Calculated properties

With r²SCAN+rVV10, we obtain for one NH3 molecule in carbon-bridged OSG (SiCOH) with bridging CH$_2$:O = 1:3 (model Si$_{32}$C$_{16}$O$_{48}$H$_{32}$) (at the saddle point of the bottleneck found in one amorphous cell, encircled by 9 Si, 3 C and 6 O atoms, centered 2.07 Å from the closest unperturbed network atom, H and O making the closest contact at 1.94 Å) (remark: the glass is a bond-switching model) a net Bader charge on the molecule of 0.02 e, a largest bond distance within the molecule of 1.017 angstrom, a max. atomic displ. (host atoms) of 0.94 angstrom and a glass strain energy of 0.49 eV.

Calculations on one NH3 molecule in amorphous SiO2 (at one cell's bottleneck, in a ring of 9 Si and 9 O atoms, centred 1.99 Å from the nearest atom of the undisturbed glass, closest contact H to O 2.14 Å, at the transition state) with r²SCAN+rVV10 (remark: a learned potential made the glass; a lower path may be missing) yield a net Bader charge on the molecule of 0.05 e, a largest bond distance within the molecule of 1.021 angstrom, a max. atomic displ. (host atoms) of 0.50 angstrom and a glass strain energy of 0.99 eV.

Calculations on one CO2 molecule in amorphous hydrogenated silicon nitride (SiN:H) with 20 atomic percent hydrogen (simulation cell Si$_{44}$N$_{62}$H$_{26}$) (at rest in the lowest-energy site of one cell, centered 2.11 Å from the nearest atom of the pristine glass, shortest contact O–H 2.07 Å) with r²SCAN+rVV10 (remark: the glass is a bond-switching model; for the intact gas, which may also react with the glass) yield a net Bader charge on the molecule of -0.07 e, a largest bond distance within the molecule of 1.172 angstrom, a max. atomic displ. (host atoms) of 0.57 angstrom and a glass strain energy of 0.12 eV.

With r²SCAN+rVV10, we obtain for one CO2 molecule in SiCO glass without hydrogen (carbon content 9 at.%, represented by Si$_{42}$C$_{10}$O$_{64}$) (at rest in the lowest-energy site of one cell, centered 2.9 Å from the nearest atom of the pristine glass, shortest contact C–O 2.90 Å) (remark: the glass is a bond-switching model; for the intact gas, which may also react with the glass) a net Bader charge on the molecule of -0.01 e, a largest bond distance within the molecule of 1.171 angstrom, a max. atomic displ. (host atoms) of 0.02 angstrom and a glass strain energy of 0.01 eV.

With r²SCAN+rVV10, we obtain for one H2 molecule in Si$_{36}$O$_{75}$H$_6$ model of amorphous SiO$_2$ with a 1:6 OH-to-Si ratio (at rest in the lowest-energy site of one cell, centered 3.18 Å from the nearest atom of the pristine glass, shortest contact H–O 2.96 Å) (remark: the glass is a bond-switching model) a net Bader charge on the molecule of 0.00 e, a bond length r of the molecule of 0.747 angstrom, a max. atomic displ. (host atoms) of 0.02 angstrom and a glass strain energy of 0.00 eV.

With r²SCAN+rVV10, we obtain for one CH4 molecule in porous organosilicate glass (SiCOH) with two methyl groups to three Si (modelled as Si27C18O45H54) (at one cell's lowest site, centred 2.91 Å from the nearest atom of the undisturbed glass, closest contact H to H 2.51 Å, at rest) (remark: the glass is a bond-switching model) a net Bader charge on the molecule of 0.00 e, a largest bond distance within the molecule of 1.092 angstrom, a max. atomic displ. (host atoms) of 0.13 angstrom and a glass strain energy of 0.01 eV.

Calculations on one NO molecule in Si$_{28}$B$_6$P$_4$O$_{75}$ glass (a borophosphosilicate with Si, B and P in the atomic proportions 14:3:2) (at rest in the lowest-energy site of one cell, centered 3.1 Å from the nearest atom of the pristine glass, shortest contact N–O 2.92 Å) with r²SCAN+rVV10 (remark: the glass is a bond-switching model; the search can miss sites where the gas takes an electron or reacts) yield a net Bader charge on the molecule of -0.01 e, a spin moment on the molecule normalized to the free-molecule value of 0.97, a bond length r of the molecule of 1.164 angstrom, a max. atomic displ. (host atoms) of 0.03 angstrom and a glass strain energy of 0.00 eV.

Calculations on one triplet O2 molecule in amorphous SiBCN with 8% H (modelled as Si28B24N54C8H10) (at one cell's bottleneck, in a ring of 2 Si, 5 B, 2 C and 5 N atoms, centred 1.31 Å from the nearest atom of the undisturbed glass, closest contact O to H 1.96 Å, at the transition state) with r²SCAN+rVV10 (remark: the glass is a bond-switching model; the search can miss sites where the gas takes an electron or reacts; for the intact gas, which may also react with the glass) yield a net Bader charge on the molecule of -0.20 e, a spin moment on the molecule normalized to the free-molecule value of 0.91, a bond length r of the molecule of 1.244 angstrom, a max. atomic displ. (host atoms) of 0.71 angstrom and a glass strain energy of 0.46 eV.

With r²SCAN+rVV10, we obtain for one triplet O2 molecule in SiOCN (amorphous, 11 at% H, model formula Si$_{40}$O$_{40}$N$_{18}$C$_{10}$H$_{14}$) (at one cell's bottleneck, in a ring of 8 Si, 1 C, 2 N and 5 O atoms, centred 2.12 Å from the nearest atom of the undisturbed glass, closest contact O to H 2.27 Å, at the transition state) (remark: the glass is a bond-switching model; the search can miss sites where the gas takes an electron or reacts) a net Bader charge on the molecule of -0.04 e, a spin moment on the molecule normalized to the free-molecule value of 0.99, a bond length r of the molecule of 1.224 angstrom, a max. atomic displ. (host atoms) of 0.19 angstrom and a glass strain energy of 0.06 eV.

Calculations on one triplet O2 molecule in Si$_2$N$_2$O (amorphous) (most stable site in a single supercell, center 3.23 Å from the nearest unperturbed host atom, shortest guest–host distance d(O–O) = 3.07 Å, static) with r²SCAN+rVV10 (remark: a learned potential made the glass; the search can miss sites where the gas takes an electron or reacts) yield a net Bader charge on the molecule of -0.03 e, a spin moment on the molecule normalized to the free-molecule value of 0.99, a bond length r of the molecule of 1.226 angstrom, a max. atomic displ. (host atoms) of 0.01 angstrom and a glass strain energy of 0.00 eV.

Calculations on one CO2 molecule in hydrogenated amorphous silicon carbide (SiC:H) with 42% H (modelled as Si40C44H60) (at one cell's lowest site, centred 2.15 Å from the nearest atom of the undisturbed glass, closest contact O to H 2.11 Å, at rest) with r²SCAN+rVV10 (remark: the glass is a bond-switching model; for the intact gas, which may also react with the glass) yield a net Bader charge on the molecule of -0.07 e, a largest bond distance within the molecule of 1.170 angstrom, a max. atomic displ. (host atoms) of 0.40 angstrom and a glass strain energy of 0.15 eV.

With r²SCAN+rVV10, we obtain for one HF molecule in FSG dielectric (SiOF) with [F] = 7 at.% (Si$_{36}$F$_8$O$_{68}$) (at rest in the lowest-energy site of one cell, centered 2.51 Å from the nearest atom of the pristine glass, shortest contact H–F 1.76 Å) (remark: the glass is a bond-switching model) a net Bader charge on the molecule of -0.01 e, a bond length r of the molecule of 0.942 angstrom, a max. atomic displ. (host atoms) of 0.19 angstrom and a glass strain energy of 0.08 eV.